{"compound": "MnNi9Ge2", "space_group": "P4/mmm, tetragonal", "method": "r²SCAN", "bare plasma frequency ωpl [eV]": 3.11, "Fermi-surface rms average of vF [×10⁵ m/s]": 2.55, "interconnect figure of merit ρλ [×10⁻¹⁶ Ω m²]": 16.5, "minimum unscreened plasma frequency [eV]": 3.04, "largest principal plasma frequency [eV]": 3.14, "ρλ product along the best axis [×10⁻¹⁶ Ω m²]": 16.2}
{"compound": "Fe2Pt3Zn", "space_group": "P4/mmm, tetragonal", "method": "r²SCAN", "bare plasma frequency ωpl [eV]": 6.43, "Fermi-surface rms average of vF [×10⁵ m/s]": 6.89, "interconnect figure of merit ρλ [×10⁻¹⁶ Ω m²]": 9.78, "minimum unscreened plasma frequency [eV]": 6.34, "largest principal plasma frequency [eV]": 6.47, "ρλ product along the best axis [×10⁻¹⁶ Ω m²]": 8.81}
{"compound": "Sr5Ag2Bi5", "space_group": "C2/m", "method": "r2SCAN+rVV10", "bare plasma frequency ωpl [eV]": 2.08, "Fermi-surface rms average of vF [×10⁵ m/s]": 3.94, "interconnect figure of merit ρλ [×10⁻¹⁶ Ω m²]": 49.0, "minimum unscreened plasma frequency [eV]": 1.06, "largest principal plasma frequency [eV]": 3.16, "ρλ product along the best axis [×10⁻¹⁶ Ω m²]": 21.8}
{"compound": "TiCu5Sn2", "space_group": "P4/mmm, tetragonal", "method": "r²SCAN", "bare plasma frequency ωpl [eV]": 4.58, "Fermi-surface rms average of vF [×10⁵ m/s]": 5.99, "interconnect figure of merit ρλ [×10⁻¹⁶ Ω m²]": 15.4, "minimum unscreened plasma frequency [eV]": 3.67, "largest principal plasma frequency [eV]": 4.98, "ρλ product along the best axis [×10⁻¹⁶ Ω m²]": 13.5}
{"compound": "Li4CuPu3S8", "space_group": "R-3m, rhombohedral", "method": "r²SCAN", "bare plasma frequency ωpl [eV]": 0.88, "Fermi-surface rms average of vF [×10⁵ m/s]": 0.97, "interconnect figure of merit ρλ [×10⁻¹⁶ Ω m²]": 68.0, "minimum unscreened plasma frequency [eV]": 0.75, "largest principal plasma frequency [eV]": 0.94, "ρλ product along the best axis [×10⁻¹⁶ Ω m²]": 57.0}
{"compound": "CaLa3Rh", "space_group": "Pm-3m", "method": "r²SCAN", "bare plasma frequency ωpl [eV]": 2.99, "Fermi-surface rms average of vF [×10⁵ m/s]": 2.90, "interconnect figure of merit ρλ [×10⁻¹⁶ Ω m²]": 18.4}
{"compound": "Sc3AgO", "space_group": "I4/mcm, tetragonal", "method": "r²SCAN", "bare plasma frequency ωpl [eV]": 1.75, "Fermi-surface rms average of vF [×10⁵ m/s]": 2.76, "interconnect figure of merit ρλ [×10⁻¹⁶ Ω m²]": 45.4, "minimum unscreened plasma frequency [eV]": 1.55, "largest principal plasma frequency [eV]": 2.10, "ρλ product along the best axis [×10⁻¹⁶ Ω m²]": 33.5}
{"compound": "Ru6Cu3Sb8", "space_group": "P-3m1, trigonal", "method": "r²SCAN", "bare plasma frequency ωpl [eV]": 1.38, "Fermi-surface rms average of vF [×10⁵ m/s]": 1.65, "interconnect figure of merit ρλ [×10⁻¹⁶ Ω m²]": 48.8, "minimum unscreened plasma frequency [eV]": 1.07, "largest principal plasma frequency [eV]": 1.84, "ρλ product along the best axis [×10⁻¹⁶ Ω m²]": 26.2}
{"compound": "CaRhSn5", "space_group": "P4/mmm", "method": "r²SCAN", "bare plasma frequency ωpl [eV]": 4.37, "Fermi-surface rms average of vF [×10⁵ m/s]": 7.63, "interconnect figure of merit ρλ [×10⁻¹⁶ Ω m²]": 21.0, "minimum unscreened plasma frequency [eV]": 4.18, "largest principal plasma frequency [eV]": 4.46, "ρλ product along the best axis [×10⁻¹⁶ Ω m²]": 20.4}
{"compound": "Y4Cu3O4S4", "space_group": "I-42m", "method": "r²SCAN", "bare plasma frequency ωpl [eV]": 1.49, "Fermi-surface rms average of vF [×10⁵ m/s]": 1.83, "interconnect figure of merit ρλ [×10⁻¹⁶ Ω m²]": 42.4, "minimum unscreened plasma frequency [eV]": 0.84, "largest principal plasma frequency [eV]": 1.73, "ρλ product along the best axis [×10⁻¹⁶ Ω m²]": 31.2}
{"compound": "LaFe2Ni3", "space_group": "P6/mmm, hexagonal", "method": "r²SCAN", "bare plasma frequency ωpl [eV]": 3.66, "Fermi-surface rms average of vF [×10⁵ m/s]": 4.40, "interconnect figure of merit ρλ [×10⁻¹⁶ Ω m²]": 18.7, "minimum unscreened plasma frequency [eV]": 3.19, "largest principal plasma frequency [eV]": 4.46, "ρλ product along the best axis [×10⁻¹⁶ Ω m²]": 13.5}
{"compound": "Pd8SiAs2", "space_group": "C2/m", "method": "r²SCAN", "bare plasma frequency ωpl [eV]": 4.20, "Fermi-surface rms average of vF [×10⁵ m/s]": 5.39, "interconnect figure of merit ρλ [×10⁻¹⁶ Ω m²]": 16.0, "minimum unscreened plasma frequency [eV]": 3.34, "largest principal plasma frequency [eV]": 4.72, "ρλ product along the best axis [×10⁻¹⁶ Ω m²]": 14.0}
{"compound": "Ru2HfAl", "space_group": "Fm-3m", "method": "r²SCAN", "bare plasma frequency ωpl [eV]": 4.77, "Fermi-surface rms average of vF [×10⁵ m/s]": 3.87, "interconnect figure of merit ρλ [×10⁻¹⁶ Ω m²]": 8.83}
{"compound": "NdAu2In", "space_group": "Fm-3m, cubic", "method": "r²SCAN", "bare plasma frequency ωpl [eV]": 5.88, "Fermi-surface rms average of vF [×10⁵ m/s]": 8.94, "interconnect figure of merit ρλ [×10⁻¹⁶ Ω m²]": 13.2}
{"compound": "Fe3Ir4Al8", "space_group": "Pm-3m, cubic", "method": "r²SCAN", "bare plasma frequency ωpl [eV]": 2.82, "Fermi-surface rms average of vF [×10⁵ m/s]": 3.53, "interconnect figure of merit ρλ [×10⁻¹⁶ Ω m²]": 22.7}
{"compound": "CeCo2Si2", "space_group": "I4/mmm, tetragonal", "method": "r²SCAN", "bare plasma frequency ωpl [eV]": 3.41, "Fermi-surface rms average of vF [×10⁵ m/s]": 2.65, "interconnect figure of merit ρλ [×10⁻¹⁶ Ω m²]": 14.0, "minimum unscreened plasma frequency [eV]": 3.28, "largest principal plasma frequency [eV]": 3.64, "ρλ product along the best axis [×10⁻¹⁶ Ω m²]": 12.3}
{"compound": "Ba4PtSi3", "space_group": "Pmm2", "method": "r²SCAN", "bare plasma frequency ωpl [eV]": 2.05, "Fermi-surface rms average of vF [×10⁵ m/s]": 3.16, "interconnect figure of merit ρλ [×10⁻¹⁶ Ω m²]": 44.2, "minimum unscreened plasma frequency [eV]": 0.67, "largest principal plasma frequency [eV]": 3.24, "ρλ product along the best axis [×10⁻¹⁶ Ω m²]": 19.4}
{"compound": "Sc2Rh5In", "space_group": "Pbam, orthorhombic", "method": "r²SCAN", "bare plasma frequency ωpl [eV]": 3.01, "Fermi-surface rms average of vF [×10⁵ m/s]": 2.86, "interconnect figure of merit ρλ [×10⁻¹⁶ Ω m²]": 17.4, "minimum unscreened plasma frequency [eV]": 2.86, "largest principal plasma frequency [eV]": 3.14, "ρλ product along the best axis [×10⁻¹⁶ Ω m²]": 16.7}
{"compound": "Zr2MnB2", "space_group": "P4/mbm", "method": "r²SCAN", "bare plasma frequency ωpl [eV]": 2.37, "Fermi-surface rms average of vF [×10⁵ m/s]": 2.04, "interconnect figure of merit ρλ [×10⁻¹⁶ Ω m²]": 19.3, "minimum unscreened plasma frequency [eV]": 2.18, "largest principal plasma frequency [eV]": 2.71, "ρλ product along the best axis [×10⁻¹⁶ Ω m²]": 16.5}
{"compound": "Ca2YSnO", "space_group": "P4/mmm, tetragonal", "method": "r²SCAN", "bare plasma frequency ωpl [eV]": 3.19, "Fermi-surface rms average of vF [×10⁵ m/s]": 4.18, "interconnect figure of merit ρλ [×10⁻¹⁶ Ω m²]": 21.1, "minimum unscreened plasma frequency [eV]": 3.15, "largest principal plasma frequency [eV]": 3.21, "ρλ product along the best axis [×10⁻¹⁶ Ω m²]": 20.3}
{"compound": "Ba4Ag2N", "space_group": "P2_1/m, monoclinic", "method": "r²SCAN", "bare plasma frequency ωpl [eV]": 1.77, "Fermi-surface rms average of vF [×10⁵ m/s]": 2.93, "interconnect figure of merit ρλ [×10⁻¹⁶ Ω m²]": 48.3, "minimum unscreened plasma frequency [eV]": 1.24, "largest principal plasma frequency [eV]": 2.23, "ρλ product along the best axis [×10⁻¹⁶ Ω m²]": 28.6}
{"compound": "Sr2Ni8P", "space_group": "Amm2, orthorhombic", "method": "r²SCAN", "bare plasma frequency ωpl [eV]": 2.63, "Fermi-surface rms average of vF [×10⁵ m/s]": 2.52, "interconnect figure of merit ρλ [×10⁻¹⁶ Ω m²]": 20.2, "minimum unscreened plasma frequency [eV]": 1.90, "largest principal plasma frequency [eV]": 3.27, "ρλ product along the best axis [×10⁻¹⁶ Ω m²]": 13.9}
{"compound": "Zr3NbSb", "space_group": "C2/m, monoclinic", "method": "r²SCAN", "bare plasma frequency ωpl [eV]": 2.54, "Fermi-surface rms average of vF [×10⁵ m/s]": 2.33, "interconnect figure of merit ρλ [×10⁻¹⁶ Ω m²]": 19.1, "minimum unscreened plasma frequency [eV]": 1.97, "largest principal plasma frequency [eV]": 3.21, "ρλ product along the best axis [×10⁻¹⁶ Ω m²]": 13.1}
{"compound": "Hf6RhTe2", "space_group": "P-62m", "method": "r²SCAN", "bare plasma frequency ωpl [eV]": 3.48, "Fermi-surface rms average of vF [×10⁵ m/s]": 4.45, "interconnect figure of merit ρλ [×10⁻¹⁶ Ω m²]": 18.3, "minimum unscreened plasma frequency [eV]": 1.61, "largest principal plasma frequency [eV]": 5.59, "ρλ product along the best axis [×10⁻¹⁶ Ω m²]": 7.17}
{"compound": "Sr2IrSn2", "space_group": "C2/m, monoclinic", "method": "r²SCAN", "bare plasma frequency ωpl [eV]": 2.75, "Fermi-surface rms average of vF [×10⁵ m/s]": 3.62, "interconnect figure of merit ρλ [×10⁻¹⁶ Ω m²]": 26.8, "minimum unscreened plasma frequency [eV]": 1.68, "largest principal plasma frequency [eV]": 3.82, "ρλ product along the best axis [×10⁻¹⁶ Ω m²]": 15.0}
{"compound": "TiNb3Mn8", "space_group": "Cm, monoclinic", "method": "r²SCAN", "bare plasma frequency ωpl [eV]": 1.54, "Fermi-surface rms average of vF [×10⁵ m/s]": 1.41, "interconnect figure of merit ρλ [×10⁻¹⁶ Ω m²]": 32.8, "minimum unscreened plasma frequency [eV]": 1.33, "largest principal plasma frequency [eV]": 1.66, "ρλ product along the best axis [×10⁻¹⁶ Ω m²]": 29.4}
{"compound": "Dy2Ti3Si4", "space_group": "P4_12_12, tetragonal", "method": "r²SCAN", "bare plasma frequency ωpl [eV]": 1.70, "Fermi-surface rms average of vF [×10⁵ m/s]": 1.82, "interconnect figure of merit ρλ [×10⁻¹⁶ Ω m²]": 33.2, "minimum unscreened plasma frequency [eV]": 1.27, "largest principal plasma frequency [eV]": 1.88, "ρλ product along the best axis [×10⁻¹⁶ Ω m²]": 27.7}
{"compound": "ZrPt5Ga", "space_group": "P4/mmm, tetragonal", "method": "r²SCAN", "bare plasma frequency ωpl [eV]": 4.31, "Fermi-surface rms average of vF [×10⁵ m/s]": 6.69, "interconnect figure of merit ρλ [×10⁻¹⁶ Ω m²]": 19.4, "minimum unscreened plasma frequency [eV]": 3.21, "largest principal plasma frequency [eV]": 4.77, "ρλ product along the best axis [×10⁻¹⁶ Ω m²]": 15.8}
{"compound": "ScNi6Si4", "space_group": "P-6m2, hexagonal", "method": "r²SCAN", "bare plasma frequency ωpl [eV]": 3.09, "Fermi-surface rms average of vF [×10⁵ m/s]": 2.99, "interconnect figure of merit ρλ [×10⁻¹⁶ Ω m²]": 18.9, "minimum unscreened plasma frequency [eV]": 2.87, "largest principal plasma frequency [eV]": 3.49, "ρλ product along the best axis [×10⁻¹⁶ Ω m²]": 14.0}
{"compound": "CaLaIrGa", "space_group": "Amm2", "method": "r²SCAN", "bare plasma frequency ωpl [eV]": 3.15, "Fermi-surface rms average of vF [×10⁵ m/s]": 3.97, "interconnect figure of merit ρλ [×10⁻¹⁶ Ω m²]": 20.9, "minimum unscreened plasma frequency [eV]": 2.98, "largest principal plasma frequency [eV]": 3.34, "ρλ product along the best axis [×10⁻¹⁶ Ω m²]": 19.1}
{"compound": "Ra2YCr3O8", "space_group": "P4/mmm, tetragonal", "method": "r2SCAN+U", "bare plasma frequency ωpl [eV]": 1.12, "Fermi-surface rms average of vF [×10⁵ m/s]": 2.34, "interconnect figure of merit ρλ [×10⁻¹⁶ Ω m²]": 107, "minimum unscreened plasma frequency [eV]": 0.53, "largest principal plasma frequency [eV]": 1.32, "ρλ product along the best axis [×10⁻¹⁶ Ω m²]": 75.0}
{"compound": "Y2Ni2Ga", "space_group": "Immm", "method": "r²SCAN", "bare plasma frequency ωpl [eV]": 3.90, "Fermi-surface rms average of vF [×10⁵ m/s]": 4.34, "interconnect figure of merit ρλ [×10⁻¹⁶ Ω m²]": 14.8, "minimum unscreened plasma frequency [eV]": 2.63, "largest principal plasma frequency [eV]": 4.91, "ρλ product along the best axis [×10⁻¹⁶ Ω m²]": 10.7}